Computed values

tetragonal MnGe2 (manganese germanide) (I4/mcm) was studied in r2SCAN meta-GGA (remark: doubtful), where its orbital part of the moment on the most strongly magnetic element equals 0.014 Bohr magnetons. Within BEEF-vdW, tetragonal intermetallic TiFe2Cd (P4/mmm) (remark: doubtful) is found to have an orbital part of the moment on the most strongly magnetic element of 0.071 Bohr magnetons. Within GGA-PBEsol, Cr3Ge (Fm-3m) (-1% biaxial strain in the (111) plane) is found to have an orbital part of the moment on the most strongly magnetic element of 0.003 Bohr magnetons, a strain-induced change in total energy of 2.792 meV per atom and a mean in-plane normal stress in the tension-positive convention of -3.498 GPa. NbCoNiAl (F-43m) (-1% biaxial strain in the (001) plane) was studied in GGA-PBEsol, where its orbital part of the moment on the most strongly magnetic element equals 0.023 Bohr magnetons, its strain-induced change in total energy equals 1.016 meV per atom and its mean in-plane normal stress in the tension-positive convention equals -1.126 GPa. tetragonal intermetallic TaRuFe2 (P4/mmm) was studied in GGA-PBEsol, where its orbital part of the moment on the most strongly magnetic element equals 0.050 Bohr magnetons. Within r2SCAN meta-GGA, hexagonal intermetallic Mn3Sn (P6_3/mmc) (at 2 GPa) (remark: doubtful) is found to have an orbital part of the moment on the most strongly magnetic element of 0.007 Bohr magnetons. Within DFT-LDA, trigonal manganese disulfide (P-3m1) (+3.6% biaxial strain in the (0001) plane, other dimensions held) is found to have an orbital part of the moment on the most strongly magnetic element of 0.004 Bohr magnetons, a strain-induced change in total energy of 15.20 meV per atom and a mean in-plane normal stress in the tension-positive convention of 4.873 GPa. Within rVV10, FeNi2Ga (P4/mmm) (at 2.5 GPa) is found to have an orbital part of the moment on the most strongly magnetic element of 0.086 Bohr magnetons. tetragonal intermetallic Mn4Co3Pt (P4/mmm) was studied in DFT-LDA, where its orbital part of the moment on the most strongly magnetic element equals 0.022 Bohr magnetons, its Poisson's ratio νH in the Hill approximation equals 0.323, its longitudinal sound speed in the polycrystalline material equals 5.525 km/s, its aggregate shear-wave velocity VS equals 2.826 km/s and its Debye temperature derived from elastic moduli equals 417.5 K. tetragonal Fe2ZnSi (iron zinc silicide) (P4/mmm) (+3% uniaxial strain along [001]) was studied in GGA-PBEsol, where its orbital part of the moment on the most strongly magnetic element equals 0.032 Bohr magnetons, its strain-induced change in total energy equals 4.604 meV per atom and its uniaxial tensile stress (negative in compression) equals 4.484 GPa. orthorhombic intermetallic CrFeIr2 (Pmmm) (+3% biaxial strain in the (001) plane, other dimensions held) was studied in r2SCAN meta-GGA (remark: doubtful), where its orbital part of the moment on the most strongly magnetic element equals 0.086 Bohr magnetons, its strain-induced change in total energy equals 45.98 meV per atom and its mean in-plane normal stress in the tension-positive convention equals 14.85 GPa. Within GGA-PBEsol, orthorhombic intermetallic MnIrNiAl (Pmmm) is found to have an orbital part of the moment on the most strongly magnetic element of 0.029 Bohr magnetons. tetragonal Fe5GaGe2 (iron gallium germanide) (I4/mmm) was studied in DFT-LDA, where its orbital part of the moment on the most strongly magnetic element equals 0.011 Bohr magnetons, its Poisson's ratio νH in the Hill approximation equals 0.289, its longitudinal sound speed in the polycrystalline material equals 6.605 km/s, its aggregate shear-wave velocity VS equals 3.597 km/s and its Debye temperature derived from elastic moduli equals 539.4 K. Within BEEF-vdW, WRuCoAl (Pmmm) is found to have an orbital part of the moment on the most strongly magnetic element of 0.115 Bohr magnetons. cubic intermetallic TaRhCoZn (F-43m) (+1.2% biaxial strain in the (110) plane) was studied in GGA-PBEsol, where its orbital part of the moment on the most strongly magnetic element equals 0.021 Bohr magnetons, its strain-induced change in total energy equals 3.505 meV per atom and its mean in-plane normal stress in the tension-positive convention equals 3.561 GPa. Within GGA-PBEsol, orthorhombic intermetallic MnRhNiIn (Pmmm) is found to have an orbital part of the moment on the most strongly magnetic element of 0.017 Bohr magnetons, a G_VRH of 69.30 GPa, a modulus of elasticity (Hill average) of 182.6 GPa, a Poisson's ratio νH in the Hill approximation of 0.317, a longitudinal sound speed in the polycrystalline material of 5.171 km/s and an aggregate shear-wave velocity VS of 2.675 km/s.